Computed values

ScIr₂Si₂ in I4/mmm by r²SCAN => mean atomic volume 15.6 A^3/atom